Computed values

DFT (PBE) gives Ta substituting for Nb (site 1 of 3) in Hf2Nb3WN6 (P3m1) (8.33% Ta) a unit-cell parameter a of 3.010 Å, a c-axis lattice parameter of 16.77 Å, an average distance from the dopant site to its 6 nearest neighbors of 2.193 Å and an atomic volume change ΔΩ/Ω<sub>0</sub> of 0.004 %.

DFT (PBEsol) gives NiPd (R-3m) a unit-cell parameter a of 2.652 Å, a c-axis lattice parameter of 12.52 Å, a crystal density of 10.79 g/cc, a ⟨d<sub>NN</sub>⟩ of 2.588 Å and a mean bond length at the Ni site for 12-fold coordination of 2.620 Å.